{"compound": "hexacoordinate site on the (100) face of ScF3", "system": "ligand transfer F* + BCl3 → Cl* + BFCl2, which hands Cl to a top Sc atom (originally bonded to 6 F), 1.62 nm² cell", "method": "ωB97M-V//r2SCAN+rVV10", "remark": "r2SCAN+rVV10 missed its lab check on barriers", "activation energy from the adsorbed state [eV]": 0.29, "E_TS − E_separated reactants [eV]": -1.00, "reverse activation energy from the adsorbed products [eV]": 1.01, "largest cumulative energy rise from any state to a later one on the reaction and desorption pathway [eV]": 1.39}
{"compound": "the transition state in the aqueous cleavage of the Sc-N bond of Sc(OH)F(H2O)-NHSc(OH)2(H2O) (a cluster model of ScN) by acid hydrolysis with H3O⁺", "system": "3 further explicit waters, etchant at 1 mol/L, hydrolysis; at this point: Sc-N breaks and H transfer", "method": "ωB97M-V/SMD//B3LYP-D4", "Wiberg bond index of the Sc–N bond to the leaving group": 0.12, "IAO-derived charge of the scandium center [e]": 1.43, "q_IAO(leaving N) [e]": -1.01}
{"compound": "wurtzite aluminum nitride", "system": "Ga_Al-V_Al pair, charge 0, spin 3/2, about Cs symmetry, nucleus: Al with 4 N at 1.86 to 1.89 Å, 1.86 Å from the atom with the most spin, mean of 2 alike, the higher in isotropic coupling's size of 2 such", "method": "HSE06", "remark": "the isotropic part lacks core polarization", "²⁷Al isotropic hyperfine coupling constant [MHz]": -8.60, "b(²⁷Al) = (A_∥ − A_iso)/2 [MHz]": 0.39}
{"compound": "ruthenium", "space_group": "P6_3/mmc, #194", "system": "W_Ru defect, 96-site supercell", "method": "r2SCAN", "local magnetic moment on W [μ_B]": 0.00}
{"compound": "reaction MoH2Cp2* → MoH2(Cp)* + (Cp)* on Si-terminated Mo5Si3(110)", "method": "rev-vdW-DF2", "remark": "the saddle has no imaginary mode on a rigid slab; DFT didn't follow the whole path", "breaking Mo-C bond distance at the TS [Å]": 2.66, "net QTAIM charge on the adsorbate in the transition state [e]": -0.29, "ZPE correction to the forward barrier [eV]": -0.11}
{"compound": "hydroxylated α-cristobalite SiO2(101) (single silanols, 4.9 OH/nm²)", "system": "reaction Y-O-H* + SiCl4 → Y-O-SiCl3* + HCl (next cycle's ligand exchange; following O-H* + YCp3 → O-Y(C5H5)2* + CpH and then O-Y(C5H5)2* + H2O → O-Y(C5H5)(OH)* + CpH and then O-Y(C5H5)(OH)* + H2O → O-Y(OH)2* + CpH; the grafted Y is bonded to three O and one OH of the surface), 1.63 nm² cell", "method": "rev-vdW-DF2//r2SCAN+rVV10", "remark": "r2SCAN+rVV10 missed its lab check on barriers; a barrierless path may exist; a higher saddle may lie on the way; a surface group had already gained or lost an atom, unlike in the equation; the starting fragment isn't quite the equation's", "activation energy from the adsorbed state [eV]": 0.61, "barrier height measured from the separated reactants [eV]": -0.40, "reverse barrier from an intermediate [eV]": 1.19, "overall barrier E_b (biggest climb from any state to a downstream state, up to and including desorption) [eV]": 0.62}
{"compound": "reaction Sc(Me-amd)Cp2* → Sc(Me-amd)(Cp)* + (Cp)* on Al/Sc-terminated Al3Sc(111) precovered with 15.3 Al per nm²", "system": "2.03 nm² cell, Me-amd: N,N'-dimethylacetamidinate", "method": "optB88-vdW//rev-vdW-DF2", "remark": "the same calculation in rev-vdW-DF2 missed its lab check on clean surfaces' barriers; the surface itself rearranges; the layer rearranges into a higher form than its reference, and a lower one may exist; the path may rise further; only an estimate, as no saddle converged", "forward barrier E_a,fwd, referenced to the adsorbed reactant [eV]": 0.86, "transition-state energy referenced to the vapor-phase reactant [eV]": -0.35}
{"compound": "amorphous In-Zn oxide (In:Zn = 2:1)", "system": "O atom (bonded to 2 In and 2 Zn; 2.84 Å from the defect) at an O vacancy holding one H (charge +1; as H on metal; the missing O was bonded to 3 In and 1 Zn; nearest metals In at 2.1 Å, Zn at 2.4 Å, In at 2.6 Å, In at 2.7 Å and In at 3.0 Å)", "method": "r2SCAN", "remark": "not checked against measurements; a learned potential made the glass; includes a lasting rearrangement of the glass; without the cell's charged background, about 0.2 eV higher per unit of positive charge; with the core hole its sign may differ", "O 1s binding energy shift in the initial-state approximation, relative to the O mean in the pristine film [eV]": 0.16, "O 1s binding energy shift without final-state effects, relative to the same atom in the absence of the defect [eV]": 0.16}
{"compound": "amorphous InZnO_x (In/Zn = 1/2)", "system": "In atom (with a share of the trapped electrons; neighbours O at 2.13, 2.18, 2.26 and 2.29 Å; nearest metal In at 3.02 Å; 2.2 Å from the defect) at an O vacancy holding one H (charge -1; as H on metal; the missing O was bonded to 3 In and 1 Zn; nearest metals In at 2.2 Å, In at 2.2 Å, Zn at 2.3 Å, In at 2.3 Å and In at 3.1 Å)", "method": "r2SCAN", "remark": "a learned potential made the glass; it may ionize in a larger cell; metals trap two of the electrons, and in HSE06 such forms are almost never as stable as charge +1", "defect-induced increase in the s-electron population of the atom's sphere": 0.14}
{"compound": "a free-standing (10-10) film of 10 cation layers cut from α (corundum, R-3c) Ga2O3", "system": "indexed on a 5.0 × 5.0 × 13.4 Å cell, with 7 H2O taken up on each face per 67 Å² cell", "method": "r2SCAN+rVV10", "remark": "not checked against measurements; some molecules are loosely bound and turn easily; sensitive to the arrangement of H", "percentage change from bulk in the separation of cation layers 1 and 2 (labelled from the surface whose vacuum level is higher) [%]": 2.6, "percentage change from bulk in the separation of cation layers 2 and 3 (labelled from the surface whose vacuum level is higher) [%]": -1.1, "percentage change from bulk in the separation of cation layers 3 and 4 (labelled from the surface whose vacuum level is higher) [%]": 0.5, "percentage change from bulk in the separation of cation layers 4 and 5 (labelled from the surface whose vacuum level is higher) [%]": -0.6, "percentage change from bulk in the separation of cation layers 5 and 6 (labelled from the surface whose vacuum level is higher) [%]": 0.3, "percentage change from bulk in the separation of cation layers 6 and 7 (labelled from the surface whose vacuum level is higher) [%]": -0.6}
{"compound": "(-111)-oriented HfF4 surface", "system": "reaction Hf(CH3)2* + 2 F* → Hf vacancy + HfF2(CH3)2(g) at a top Hf atom (originally bonded to 6 F), 1.78 nm² cell", "method": "HSE06-D3(BJ)//r2SCAN+rVV10", "remark": "not checked against measurements", "ΔE_des of the etch product [eV]": 2.64}
{"compound": "Si(100)-(2×1), with one F on each dimer atom", "system": "N atom (bonded to 2 C and Zr, and to Si of the surface) of intact adsorbed ZrCp(NMe2)3, coverage 0.85 per nm²", "method": "HSE06 ΔSCF on r2SCAN+rVV10 geometries", "remark": "not checked against measurements; at best metastable, as a reacted form is lower", "core-electron binding-energy shift, N 1s, relative to N bonded to 2 C and Zr in ZrCp(NMe2)3 gas, averaged over 3 such sites [eV]": 2.20}
{"compound": "the aqueous equilibrium [Ba(C3H2O4)(H2O)6] ⇌ [Ba(C3H2O4)(OH)(H2O)5]⁻ + H⁺", "system": "ligand, in any protonation state: malonate", "method": "PBE0-D3(BJ)/SMD//B3LYP-D4 with 12 explicit outer waters", "remark": "the same calculation in ωB97M-V/SMD missed its lab check; the method's mean absolute error on like measurements is 2.2 log units; a species may have a lower form", "ionisation constant pKa at 25 °C": 11.0}
{"compound": "rhodium silicide", "space_group": "Pnma, #62", "system": "Ar trapped at a vacancy of Rh", "method": "r2SCAN", "remark": "not checked against measurements; the small cell strains the interstitial, raising its energy", "log10 of the vacancy-to-host-atom ratio at which half of the argon is trapped at 100 °C": -50.1, "log10 of the vacancy-to-host-atom ratio at which half of the argon is trapped at 400 °C": -27.9, "log10 of the vacancy-to-host-atom ratio at which half of the argon is trapped at 800 °C": -17.6}
{"compound": "cubic zinc sulphide", "system": "Na_Zn-V_S pair, charge -1, atom: Zn with 3 S at 2.36 to 2.45 Å, 2 Zn at 3.00 Å and 1 Na at 3.15 Å, 1.9 Å from the defect", "method": "HSE06 ΔSCF on r2SCAN geometries", "remark": "such values missed their lab check, which had only other elements", "binding-energy shift of the Zn 2p photoemission peak from its position in the defect-free material [eV]": -0.22}
{"compound": "TiSi2", "space_group": "Cmcm", "system": "Zr on Ti's site", "method": "r2SCAN", "q_Bader(Zr) [e]": 1.31, "local magnetic moment on Zr [μ_B]": 0, "relaxation volume ΔV_rel [Å^3]": 7.9, "minimum Zr-Si distance [Å]": 2.64, "minimum Zr-Ti distance [Å]": 3.31}